Calculated properties

- Mg8Ag2Ga (space group Immm): r2SCAN electrons per atom (filled shells, Ag 4d) 9.9, band centre from the Fermi level (filled shells, Ag 4d) -5.47 eV, electrons per atom (filled shells, Ga 4s) 1.7, band centre from the Fermi level (filled shells, Ga 4s) -6.34 eV, electrons per atom (filled shells, Ga 4p) 3.9, band centre from the Fermi level (filled shells, Ga 4p) -2.48 eV
- Rb2ThRe2N6 (space group C2/m): r2SCAN electrons per atom (filled shells, Rb 4p) 6.0, band centre from the valence band top (filled shells, Rb 4p) -10.20 eV, electrons per atom (filled shells, Th 6d) 1.5, band centre from the valence band top (filled shells, Th 6d) -3.04 eV, electrons per atom (filled shells, Th 5f) 0.6, band centre from the valence band top (filled shells, Th 5f) -1.79 eV
- C14H10CuN4O6S2 (space group P-1, triclinic): r2SCAN+rVV10 electrons per atom (filled shells, N 2p) 3.2, band centre from the valence band top (filled shells, N 2p) -4.55 eV, electrons per atom (filled shells, H 1s) 0.6, band centre from the valence band top (filled shells, H 1s) -6.57 eV, electrons per atom (filled shells, S 3p) 3.5, band centre from the valence band top (filled shells, S 3p) -3.84 eV
- SnZnLa2 (space group Fm-3m, cubic): r2SCAN electrons per atom (filled shells, Sn 5s) 1.4, band centre from the Fermi level (filled shells, Sn 5s) -7.32 eV, electrons per atom (filled shells, Sn 5p) 2.9, band centre from the Fermi level (filled shells, Sn 5p) -1.92 eV
- Mo2Hg2TeO9 (space group P21/c, monoclinic): r2SCAN electrons per atom (filled shells, Hg 5d) 9.9, band centre from the valence band top (filled shells, Hg 5d) -5.44 eV, electrons per atom (filled shells, Mo 4d) 3.4, band centre from the valence band top (filled shells, Mo 4d) -4.76 eV, electrons per atom (filled shells, Te 5s) 1.4, band centre from the valence band top (filled shells, Te 5s) -8.57 eV
- Cu2CsBr2Cl (space group Cmcm, orthorhombic): r2SCAN+rVV10 electrons per atom (filled shells, Cl 3p) 5.6, band centre from the valence band top (filled shells, Cl 3p) -4.88 eV
- VPd3Te4 (space group R3m, rhombohedral): r2SCAN+rVV10 electrons per atom (filled shells, Te 5p) 4.2, band centre from the Fermi level (filled shells, Te 5p) -3.43 eV
- Sn2Ni2NbMg (space group R3m, rhombohedral): r2SCAN electrons per atom (filled shells, Nb 4d) 4.2, band centre from the Fermi level (filled shells, Nb 4d) -2.20 eV, electrons per atom (filled shells, Ni 3d) 8.9, band centre from the Fermi level (filled shells, Ni 3d) -2.14 eV, electrons per atom (filled shells, Sn 5s) 1.5, band centre from the Fermi level (filled shells, Sn 5s) -7.63 eV
- PaCrPbO6 (space group P312, trigonal): r2SCAN electrons per atom (filled shells, Pb 6s) 1.0, band centre from the valence band top (filled shells, Pb 6s) -7.99 eV, electrons per atom (filled shells, Pb 6p) 0.9, band centre from the valence band top (filled shells, Pb 6p) -4.76 eV, electrons per atom (filled shells, Cr 3d) 4.1, band centre from the valence band top (filled shells, Cr 3d) -2.03 eV
- Li7VN4 (lithium nitridovanadate) (space group P42/nmc, tetragonal): r2SCAN electrons per atom (filled shells, V 3d) 3.3, band centre from the valence band top (filled shells, V 3d) -2.68 eV, electrons per atom (filled shells, N 2p) 4.6, band centre from the valence band top (filled shells, N 2p) -1.93 eV
- Pd9Y2Sb (space group P4/mmm, tetragonal): r2SCAN electrons per atom (filled shells, Y 4d) 2.0, band centre from the Fermi level (filled shells, Y 4d) -2.89 eV, electrons per atom (filled shells, Pd 4d) 9.3, band centre from the Fermi level (filled shells, Pd 4d) -2.81 eV, electrons per atom (filled shells, Sb 5s) 1.6, band centre from the Fermi level (filled shells, Sb 5s) -9.95 eV
- C7H7N5S (space group C2/c, monoclinic): r2SCAN+rVV10 electrons per atom (filled shells, S 3p) 4.4, band centre from the valence band top (filled shells, S 3p) -1.40 eV
- Ba2ZrSe4 (space group I4/mmm): r2SCAN+rVV10 electrons per atom (filled shells, Ba 5p) 6.0, band centre from the valence band top (filled shells, Ba 5p) -12.75 eV, electrons per atom (filled shells, Zr 4d) 2.8, electrons per atom (filled shells, Se 4p) 5.0, band centre from the valence band top (filled shells, Se 4p) -1.85 eV
- GaFeSbO6 (space group C2/c, monoclinic): r2SCAN+U electrons per atom (filled shells, Sb 5s) 0.7, band centre from the valence band top (filled shells, Sb 5s) -7.98 eV, electrons per atom (filled shells, Sb 5p) 1.0, band centre from the valence band top (filled shells, Sb 5p) -4.50 eV, electrons per atom (filled shells, O 2p) 5.0, band centre from the valence band top (filled shells, O 2p) -2.62 eV
- ZnZr3S (space group Cmcm, orthorhombic): r2SCAN electrons per atom (filled shells, Zr 4d) 3.3, band centre from the Fermi level (filled shells, Zr 4d) -1.93 eV, electrons per atom (filled shells, Zn 3d) 9.9, band centre from the Fermi level (filled shells, Zn 3d) -7.10 eV, electrons per atom (filled shells, S 3p) 4.4, band centre from the Fermi level (filled shells, S 3p) -5.94 eV
- Cu2IrLa8 (space group C2/m, monoclinic): r2SCAN electrons per atom (filled shells, Cu 3d) 9.6, band centre from the Fermi level (filled shells, Cu 3d) -3.25 eV
- InRu2La6 (space group C2/m, monoclinic): r2SCAN electrons per atom (filled shells, In 5s) 1.3, band centre from the Fermi level (filled shells, In 5s) -5.25 eV, electrons per atom (filled shells, In 5p) 2.2, band centre from the Fermi level (filled shells, In 5p) -1.16 eV
- CdIn4As4Se (space group R3m): r2SCAN+rVV10 electrons per atom (filled shells, Cd 4d) 10, band centre from the valence band top (filled shells, Cd 4d) -8.51 eV, electrons per atom (filled shells, In 5s) 1.0, band centre from the valence band top (filled shells, In 5s) -5.94 eV, electrons per atom (filled shells, In 5p) 1.7, electrons per atom (filled shells, As 4s) 1.5
- Fe2P-type Pt2Ge (space group P-62m): r2SCAN electrons per atom (filled shells, Pt 5d) 9.0, band centre from the Fermi level (filled shells, Pt 5d) -3.49 eV, electrons per atom (filled shells, Ge 4s) 1.4, band centre from the Fermi level (filled shells, Ge 4s) -9.98 eV, electrons per atom (filled shells, Ge 4p) 2.8, band centre from the Fermi level (filled shells, Ge 4p) -5.01 eV
- In2NaCsI4 (space group P2/m, monoclinic): r2SCAN+rVV10 electrons per atom (filled shells, Cs 5p) 6.0, band centre from the valence band top (filled shells, Cs 5p) -8.21 eV, electrons per atom (filled shells, In 5s) 2.0, band centre from the valence band top (filled shells, In 5s) -3.10 eV, electrons per atom (filled shells, In 5p) 0.9, electrons per atom (filled shells, I 5p) 5.5
- Y2La2S3 (space group C2/m, monoclinic): r2SCAN+rVV10 electrons per atom (filled shells, La 5d) 2.2, electrons per atom (filled shells, La 4f) 0.2, band centre from the Fermi level (filled shells, La 4f) -2.47 eV, electrons per atom (filled shells, Y 4d) 2.0, band centre from the Fermi level (filled shells, Y 4d) -2.68 eV, electrons per atom (filled shells, S 3p) 4.5
- InCdCsF6 (space group Imma, orthorhombic): r2SCAN electrons per atom (filled shells, Cs 5p) 6.0, band centre from the valence band top (filled shells, Cs 5p) -5.68 eV, electrons per atom (filled shells, Cd 4d) 9.9, band centre from the valence band top (filled shells, Cd 4d) -4.89 eV, electrons per atom (filled shells, In 5s) 0.4, band centre from the valence band top (filled shells, In 5s) -5.10 eV
- Zn5Mn3 (space group Cmmm, orthorhombic): r2SCAN electrons per atom (filled shells, Mn 3d) 5.8, band centre from the Fermi level (filled shells, Mn 3d) -3.00 eV, electrons per atom (filled shells, Zn 3d) 10, band centre from the Fermi level (filled shells, Zn 3d) -7.64 eV
- ZnAu2Ca2 (space group Immm, orthorhombic): r2SCAN electrons per atom (filled shells, Au 5d) 9.8, band centre from the Fermi level (filled shells, Au 5d) -4.91 eV, electrons per atom (filled shells, Zn 3d) 10, band centre from the Fermi level (filled shells, Zn 3d) -7.49 eV